| compound | system | functional | remark | result |
|---|---|---|---|---|
| interstitial N at the coincidence interface of tetragonal MoSi2(110) with bcc Ta(110) | one solute atom per 1.06 nm², matched at 3:7 surface cells, rotated by 24.7°, Ta strained by 1.4% and -3.1% | PBEsol | the same calculation in r2SCAN missed its lab check; an idealized interface, with no sites tried inside the Ta; the conductor would break within itself first | Rice-Wang ΔW_sep per solute, solute retained on the cleaved MoSi₂ surface (< 0 embrittling) 0.91 eV |
| Ru at the Σ7 [-111] symmetric tilt boundary with a (321) boundary plane in bcc Mo | one solute atom per 0.93 nm² | r2SCAN | only its sign was checked against measurements | change in ideal work of separation per segregant atom, Rice-Wang thermodynamic model, segregant at its most favourable site on either fracture surface (negative if embrittling) 0.09 eV; areal change in separation energy caused by the solute, for the most favorable site on either fracture surface 0.02 J/m² |
| Co at the Rh/β-Si₃N₄ coincidence phase boundary, (111) plane of Rh against (0001) plane of β-Si₃N₄ | one solute atom per 1.56 nm², matched at 25:3 surface cells, rotated by 30°, Si3N4 strained by 2% and 2% | PBEsol | the same calculation in r2SCAN missed its lab check; an idealized interface, with no sites tried inside the Si3N4; includes a transfer of charge that parted faces wouldn't have | Rice-Wang ΔW_sep per solute, solute retained on the cleaved Si₃N₄ surface (< 0 embrittling) 0.85 eV |
| Ti substituting for Ni at the Σ3 (112)[1-10] symmetric tilt grain boundary in CsCl-type NiAl | one solute atom per 0.80 nm² | PBEsol | not checked against measurements | change in ideal work of separation per segregant atom, Rice-Wang thermodynamic model, segregant at its most favourable site on either fracture surface (negative if embrittling) -0.46 eV |
| Ge at the (10-11)[1-210] symmetric tilt grain boundary of hcp Ru | one solute atom per 0.66 nm² | PBEsol | only its sign in r2SCAN was checked against measurements | Rice-Wang change in work of separation per solute atom, solute left in its as-cleaved position (negative if embrittling) -1.30 eV |
| titanium at the coincidence-lattice interface between the (001) faces of Cu and TiN | one solute atom per 0.83 nm², matched at 13:9 surface cells, rotated by 33.7°, TiN strained by 1.5% and 1.5% | PBEsol | the same calculation in r2SCAN missed its lab check; an idealized interface, with no sites tried inside the TiN | Rice-Wang ΔW_sep per solute, solute retained on the cleaved TiN surface (< 0 embrittling) 3.49 eV |
| Cl substituting for Al at the coincidence interface of Al3Sc(111) with two sheets of graphene | one solute atom per 0.87 nm², matched at 3:16 surface cells, rotated by 30°, graphene strained by 1.8% and 1.8% | RPBE+D4 | the same calculation in r2SCAN missed its lab check; an idealized interface, with no sites tried inside the graphene | Rice-Wang ΔW_sep per solute, solute retained on the cleaved Al₃Sc surface (< 0 embrittling) -0.58 eV |
| Cu on the Co site at the coincidence interface between B20 CoSi(001) and Ti-terminated TiN(111) | one solute atom per 1.15 nm², matched at 6:15 surface cells, rotated by 0°, TiN strained by 1.5% and -2.4% | PBEsol | the same calculation in r2SCAN missed its lab check; an idealized interface, with no sites tried inside the TiN; the interface was relaxed in a higher electronic state; the conductor would break within itself first | Rice-Wang ΔW_sep per solute, solute retained on the cleaved CoSi surface (< 0 embrittling) -0.45 eV |
| Cl segregant at the N-terminated Mo(110)/TiN(111) coincidence interface | one solute atom per 0.98 nm², matched at 14:13 surface cells, rotated by 0.8°, TiN strained by 0.2% and -2.7% | PBEsol | the same calculation in r2SCAN missed its lab check; an idealized interface, with no sites tried inside the TiN; the fracture surfaces are metastable | Rice-Wang change in work of separation per solute atom, solute on the Mo fracture surface (negative if embrittling) -5.05 eV |
| Cu substituting for Co at the coincidence interface of Si-terminated CoSi2(111) with Ti(0001) | one solute atom per 0.86 nm², matched at 7:12 surface cells, rotated by 10.9°, Ti strained by -2.2% and -2.2% | RPBE | the same calculation in r2SCAN missed its lab check; an idealized interface, with no sites tried inside the Ti; the partner has distorted; the fracture surfaces are metastable; the interface was relaxed in a higher electronic state; the conductor would break within itself first | Rice-Wang change in work of separation per solute atom, solute on the Ti fracture surface (negative if embrittling) 0.50 eV |
| Si-site Cl at the commensurate MoSi₂(110)/TaN(0001) heterointerface, with tetragonal MoSi₂ and Ta-terminated TaN of WC type | one solute atom per 0.71 nm², matched at 4:9 surface cells, rotated by 0.1°, TaN strained by 2.8% and 2.5% | r2SCAN | this method missed its lab check; an idealized interface, with no sites tried inside the TaN; the host has moments that may be an artifact; the conductor would break within itself first | Rice-Wang ΔW_sep per solute, solute retained on the cleaved MoSi₂ surface (< 0 embrittling) -3.63 eV; change in interfacial work of separation ΔW_sep per area, solute on the MoSi₂ side after fracture -0.82 J/m² |
| phosphorus substituted for silicon at the coincidence interface between silicon-terminated CoSi₂(111) and ruthenium (0001) | one solute atom per 0.86 nm², matched at 7:13 surface cells, rotated by 5.2°, Ru strained by 2% and 2% | PBEsol | the same calculation in r2SCAN missed its lab check; an idealized interface, with no sites tried inside the Ru; the conductor would break within itself first | Rice-Wang change in work of separation per solute atom, solute on the Ru fracture surface (negative if embrittling) -0.31 eV |